Relaxed structures from a DFT study of these cases, among others:
- the reaction N(surface) + H2O(g) + 1/2 H2(g) → O(surface) + NH3(g) on initially bare ZrN(100), after replacing 1.2 N per nm² by O
- the reaction N(surface) + 1/2 O2(g) → O(surface) + 1/2 N2(g) on initially bare ZrN(100), after replacing 1.2 N per nm² by O
- the removal of one surface atom as Zr(g) on initially bare ZrN(100), after replacing 1.2 N per nm² by O
- the removal of one surface atom as NO(g) on initially bare ZrN(100), after replacing 1.2 N per nm² by O
- the removal of one surface atom as Zr(g) on bare ZrN(100)
- the reaction N(surface) + H2O(g) + 1/2 H2(g) → O(surface) + NH3(g) on initially bare ZrN(100), after replacing 2.4 N per nm² by O
- the reaction N(surface) + 1/2 O2(g) → O(surface) + 1/2 N2(g) on initially bare ZrN(100), after replacing 2.4 N per nm² by O
- the removal of one surface atom as Zr(g) on initially bare ZrN(100), after replacing 2.4 N per nm² by O

They can include metastable forms and reference structures, such as a clean host or a free molecule. Learned potentials proposed many of the starting structures, and made any amorphous part.

The surface at one coverage (N31OZr32), relaxed in r2SCAN+rVV10 with the first 32 atoms held:
64
Lattice="9.1544 0 0 0 9.1544 0 0 0 26" pbc="T T F"
N 0 0 2
Zr 2.289 0 2
N 4.577 0 2
Zr 6.866 0 2
Zr 0 2.289 2
N 2.289 2.289 2
Zr 4.577 2.289 2
N 6.866 2.289 2
N 0 4.577 2
Zr 2.289 4.577 2
N 4.577 4.577 2
Zr 6.866 4.577 2
Zr 0 6.866 2
N 2.289 6.866 2
Zr 4.577 6.866 2
N 6.866 6.866 2
Zr 0 0 4.289
N 2.289 0 4.289
Zr 4.577 0 4.289
N 6.866 0 4.289
N 0 2.289 4.289
Zr 2.289 2.289 4.289
N 4.577 2.289 4.289
Zr 6.866 2.289 4.289
Zr 0 4.577 4.289
N 2.289 4.577 4.289
Zr 4.577 4.577 4.289
N 6.866 4.577 4.289
N 0 6.866 4.289
Zr 2.289 6.866 4.289
N 4.577 6.866 4.289
Zr 6.866 6.866 4.289
Zr 6.866 0 6.533
Zr 2.288 0 6.595
N 4.588 0 6.61
N 9.143 0 6.61
N 2.289 2.297 6.59
Zr 4.581 2.285 6.581
N 6.866 2.277 6.61
Zr 9.151 2.285 6.581
N 0.008 4.577 6.59
Zr 2.289 4.577 6.559
N 4.569 4.577 6.59
Zr 6.866 4.577 6.595
N 2.289 6.857 6.59
Zr 4.581 6.87 6.581
N 6.866 6.877 6.61
Zr 9.151 6.87 6.581
Zr 0.103 0 8.775
Zr 4.474 0 8.775
O 6.866 0 8.829
Zr 2.289 2.306 8.767
Zr 6.866 2.392 8.775
Zr 0.017 4.577 8.767
Zr 4.56 4.577 8.767
Zr 2.289 6.849 8.767
Zr 6.866 6.762 8.775
N 4.594 2.272 8.926
N 9.137 2.272 8.926
N 2.289 4.577 8.92
N 4.594 6.883 8.926
N 9.137 6.883 8.926
N 2.289 0 8.957
N 6.866 4.577 8.957

The surface at one coverage (N30O2Zr32), relaxed in r2SCAN+rVV10 with the first 32 atoms held:
64
Lattice="9.1544 0 0 0 9.1544 0 0 0 26" pbc="T T F"
N 0 0 2
Zr 2.289 0 2
N 4.577 0 2
Zr 6.866 0 2
Zr 0 2.289 2
N 2.289 2.289 2
Zr 4.577 2.289 2
N 6.866 2.289 2
N 0 4.577 2
Zr 2.289 4.577 2
N 4.577 4.577 2
Zr 6.866 4.577 2
Zr 0 6.866 2
N 2.289 6.866 2
Zr 4.577 6.866 2
N 6.866 6.866 2
Zr 0 0 4.289
N 2.289 0 4.289
Zr 4.577 0 4.289
N 6.866 0 4.289
N 0 2.289 4.289
Zr 2.289 2.289 4.289
N 4.577 2.289 4.289
Zr 6.866 2.289 4.289
Zr 0 4.577 4.289
N 2.289 4.577 4.289
Zr 4.577 4.577 4.289
N 6.866 4.577 4.289
N 0 6.866 4.289
Zr 2.289 6.866 4.289
N 4.577 6.866 4.289
Zr 6.866 6.866 4.289
Zr 6.87 0.005 6.534
Zr 9.15 2.284 6.534
Zr 2.29 0 6.602
N 9.145 0.01 6.615
N 2.273 2.292 6.599
Zr 4.576 2.289 6.602
N 6.875 2.279 6.614
N 0.004 4.562 6.599
Zr 2.285 4.573 6.567
N 4.569 4.586 6.577
Zr 6.866 4.579 6.602
Zr 0 6.864 6.602
N 2.297 6.857 6.577
Zr 4.581 6.87 6.567
N 6.862 6.881 6.599
N 4.593 9.151 6.599
O 6.894 0.028 8.832
Zr 2.386 2.302 8.776
O 9.126 2.26 8.832
Zr 6.76 2.394 8.782
Zr 4.562 4.592 8.766
Zr 0.014 4.674 8.776
Zr 6.852 6.769 8.776
Zr 2.303 6.851 8.766
Zr 0.106 9.049 8.783
Zr 4.48 9.14 8.776
N 2.272 4.56 8.929
N 4.594 6.882 8.929
N 2.282 0.006 8.967
N 4.584 2.283 8.967
N 6.871 4.571 8.967
N 9.149 6.872 8.967

A gas (O2Zr), relaxed in r2SCAN+rVV10:
3
O2Zr
Zr -0.005 -0.239 -0.658
O 1.421 0.125 0.316
O -1.416 0.115 0.342

The surface at one coverage (N28O4Zr32), relaxed in r2SCAN+rVV10 with the first 32 atoms held:
64
Lattice="9.1544 0 0 0 9.1544 0 0 0 26" pbc="T T F"
N 0 0 2
Zr 2.289 0 2
N 4.577 0 2
Zr 6.866 0 2
Zr 0 2.289 2
N 2.289 2.289 2
Zr 4.577 2.289 2
N 6.866 2.289 2
N 0 4.577 2
Zr 2.289 4.577 2
N 4.577 4.577 2
Zr 6.866 4.577 2
Zr 0 6.866 2
N 2.289 6.866 2
Zr 4.577 6.866 2
N 6.866 6.866 2
Zr 0 0 4.289
N 2.289 0 4.289
Zr 4.577 0 4.289
N 6.866 0 4.289
N 0 2.289 4.289
Zr 2.289 2.289 4.289
N 4.577 2.289 4.289
Zr 6.866 2.289 4.289
Zr 0 4.577 4.289
N 2.289 4.577 4.289
Zr 4.577 4.577 4.289
N 6.866 4.577 4.289
N 0 6.866 4.289
Zr 2.289 6.866 4.289
N 4.577 6.866 4.289
Zr 6.866 6.866 4.289
Zr 6.866 0 6.519
Zr 0 2.289 6.519
Zr 2.288 4.577 6.519
Zr 4.577 6.866 6.519
Zr 2.288 0 6.624
N 9.136 0.019 6.596
N 2.27 2.307 6.596
Zr 4.577 2.289 6.624
N 6.884 2.27 6.596
N 0.018 4.559 6.596
N 4.559 4.596 6.596
Zr 6.866 4.577 6.624
N 2.307 6.848 6.596
Zr 0 6.866 6.624
N 6.847 6.884 6.596
N 4.595 9.136 6.596
O 6.866 0 8.828
Zr 4.492 0.085 8.778
Zr 2.374 2.204 8.778
O 0 2.289 8.828
Zr 6.781 2.374 8.778
Zr 4.662 4.492 8.778
O 2.288 4.577 8.828
Zr 9.069 4.663 8.778
Zr 6.951 6.781 8.778
O 4.577 6.866 8.828
Zr 2.203 6.951 8.778
Zr 0.085 9.069 8.778
N 2.288 0 9.016
N 4.577 2.289 9.016
N 6.866 4.577 9.016
N 0 6.866 9.016

The surface at one coverage (N26O6Zr32), relaxed in r2SCAN+rVV10 with the first 32 atoms held:
64
Lattice="9.1544 0 0 0 9.1544 0 0 0 26" pbc="T T F"
N 0 0 2
Zr 2.289 0 2
N 4.577 0 2
Zr 6.866 0 2
Zr 0 2.289 2
N 2.289 2.289 2
Zr 4.577 2.289 2
N 6.866 2.289 2
N 0 4.577 2
Zr 2.289 4.577 2
N 4.577 4.577 2
Zr 6.866 4.577 2
Zr 0 6.866 2
N 2.289 6.866 2
Zr 4.577 6.866 2
N 6.866 6.866 2
Zr 0 0 4.289
N 2.289 0 4.289
Zr 4.577 0 4.289
N 6.866 0 4.289
N 0 2.289 4.289
Zr 2.289 2.289 4.289
N 4.577 2.289 4.289
Zr 6.866 2.289 4.289
Zr 0 4.577 4.289
N 2.289 4.577 4.289
Zr 4.577 4.577 4.289
N 6.866 4.577 4.289
N 0 6.866 4.289
Zr 2.289 6.866 4.289
N 4.577 6.866 4.289
Zr 6.866 6.866 4.289
Zr 2.287 0.011 6.502
Zr 4.566 2.288 6.504
Zr 6.84 0.01 6.592
Zr 0.031 2.288 6.598
N 6.834 2.29 6.571
Zr 2.285 4.556 6.589
N 4.596 4.559 6.587
Zr 6.898 4.592 6.558
Zr 9.143 6.826 6.561
N 2.283 6.904 6.552
Zr 4.568 6.884 6.62
N 6.844 6.902 6.558
N 0.003 9.131 6.595
N 4.551 0.025 6.682
N 2.329 2.261 6.695
Zr 9.017 0.034 8.739
Zr 7.005 2.294 8.717
O 4.778 2.517 8.655
Zr 4.609 4.727 8.722
Zr 2.292 6.746 8.693
Zr 6.806 6.907 8.739
O 2.062 8.936 8.659
Zr 0.011 4.514 8.792
Zr 4.555 0.004 8.968
N 6.774 0.05 8.967
N 0.078 2.235 9.017
Zr 2.298 2.179 8.968
O 2.387 4.437 9.019
O 6.847 4.58 8.966
O 9.143 6.887 8.956
N 4.522 6.957 9.013
O 3.413 1.137 10.269

The surface at one coverage (N24O8Zr32), relaxed in r2SCAN+rVV10 with the first 32 atoms held:
64
Lattice="9.1544 0 0 0 9.1544 0 0 0 26" pbc="T T F"
N 0 0 2
Zr 2.289 0 2
N 4.577 0 2
Zr 6.866 0 2
Zr 0 2.289 2
N 2.289 2.289 2
Zr 4.577 2.289 2
N 6.866 2.289 2
N 0 4.577 2
Zr 2.289 4.577 2
N 4.577 4.577 2
Zr 6.866 4.577 2
Zr 0 6.866 2
N 2.289 6.866 2
Zr 4.577 6.866 2
N 6.866 6.866 2
Zr 0 0 4.289
N 2.289 0 4.289
Zr 4.577 0 4.289
N 6.866 0 4.289
N 0 2.289 4.289
Zr 2.289 2.289 4.289
N 4.577 2.289 4.289
Zr 6.866 2.289 4.289
Zr 0 4.577 4.289
N 2.289 4.577 4.289
Zr 4.577 4.577 4.289
N 6.866 4.577 4.289
N 0 6.866 4.289
Zr 2.289 6.866 4.289
N 4.577 6.866 4.289
Zr 6.866 6.866 4.289
Zr 2.289 0 6.54
Zr 0 2.289 6.54
Zr 6.866 4.577 6.54
Zr 4.577 6.866 6.54
N 0.031 0.031 6.573
Zr 6.866 0 6.63
N 2.258 2.258 6.573
Zr 4.577 2.289 6.63
N 6.897 2.32 6.572
N 9.123 4.547 6.573
Zr 2.289 4.578 6.63
N 4.608 4.608 6.573
N 6.835 6.835 6.573
Zr 0 6.866 6.63
N 2.32 6.897 6.572
N 4.546 9.124 6.573
O 2.289 0 8.833
O 0 2.289 8.833
O 6.866 4.577 8.833
O 4.577 6.866 8.833
Zr 4.648 0.071 8.867
Zr 6.796 2.219 8.867
Zr 2.359 2.359 8.867
Zr 4.507 4.507 8.867
Zr 0.071 4.648 8.867
Zr 2.219 6.796 8.867
Zr 6.936 6.936 8.867
Zr 9.084 9.084 8.867
O 5.719 1.147 10.113
O 3.435 3.431 10.113
O 1.142 5.724 10.113
O 8.012 8.008 10.113
